At the optB88-vdW//rev-vdW-DF2 level, the conversion of adsorbed RuO(C2H5)F3 and adsorbed hydrogen into adsorbed RuOF3 and adsorbed C2H6 on Ru(0001) (remark: the same calculation in rev-vdW-DF2 missed its lab check; only an estimate, as no saddle converged) shows an activation barrier from the separately adsorbed reactants of 1.13 eV.

At the PBE0-D3(BJ)//ωB97X-D3(BJ) level, gaseous GaHCl2 (name: dichlorohydridogallium) shows a vertical ionization energy of 11.32 eV.

At the PBE0-D3(BJ) level, gaseous Cu(C5Me5)2 shows a shortest Cu-C distance (centre to ligand) of 2.037 Å, a longest Cu-C distance (centre to ligand) of 2.940 Å, an intrinsic atomic orbital charge on the central Cu of 1.03 e and a Bader charge on the central Cu of 0.65 e.

According to r2SCAN on HSE06 geometries, a Fe dopant on a Si site (FeSi) in α-quartz silica (charge -1, spin 5/2, about C2 symmetry, nucleus: O with 1 Si at 1.58 Å and 1 Fe at 1.84 Å, 1.84 Å from the atom with the most spin, mean of 2 alike) (remark: in a test radical the isotropic part was over 25% off the all-electron value) has an isotropic ¹⁷O hyperfine coupling a of -18.2 MHz and an axial ¹⁷O hyperfine coupling b (A∥ = a + 2b) of -1.99 MHz.

At the r2SCAN+rVV10//rev-vdW-DF2 level, AlHI* → AlI* + H* on the Al-terminated Al3Ti(110) surface (remark: this method puts whole depositions too far uphill) shows a reaction energy (each species adsorbed separately) of 0.07 eV.

At the rev-vdW-DF2 level, the band of the bend of H bonded to two Si (the lower in wavenumber of 2 such; one mode per cell) at the reacting site after the step H* + H* → H2(g) (with both atoms from the first of two neighbouring top atoms that aren't dimerised (SiH-H and SiH-H); each site atom also has an outer H) on Si(001)-2x1 with a chemisorbed H layer (2.4 nm² surface cell) (remark: the product may have lower forms) shows a harmonic wavenumber of 558 cm-1.

According to hybrid DFT (HSE06), a Se dopant on a C site (SeC) in 3C-silicon carbide (space group F-43m) (q = +1, spin S = 1/2) has an on-site force constant of Se (in any direction) of 21.9 eV/Å².

According to ωB97M-V/SMD//B3LYP-D4 with no outer waters, the neutral complex [CrO2Cl2(H2O)2] in water (singlet state, distorted octahedral geometry) has a HOMO energy of -10.914 eV, a LUMO energy (may be a diffuse state) of -2.326 eV, a continuum solvation energy of -75.4 kJ/mol and a dipole moment of 8.67 D.